Simulation summary

Task: estimate the B3LYP-D4/C-PCM result for the Si(CH$_{3}$)$_{2}$(NH$_{2}$)-NHSiH$_{3}$ cluster model of SiCN at the first transition state of silicon–nitrogen bond scission by H$_{2}$F$_{3}$⁻ in water (3 further explicit waters, etchant at 1 mol/L, associative path; at this point: Si-F forms and H transfer).
Answer: Si-N distance (bond to the leaving group) 1.719 Å, magnitude of the imaginary frequency 63 cm-1, Si-F distance (forming bond) 2.546 Å and angle between the forming bond and the bond to the leaving group 78 degrees

Task: estimate the B3LYP-D4/C-PCM result for the silicon nitride cluster model SiF$_{3}$-NHSiH$_{3}$ in the second intermediate state of its Si–N bond-breaking reaction with H$_{3}$PO$_{4}$ in water (2 further explicit waters, etchant at 1 mol/L, associative path; at this point: adduct).
Answer: Si-N distance (bond to the leaving group) 1.944 Å, Si-O distance (new bond) 1.655 Å and angle between the new bond and the bond to the leaving group 88 degrees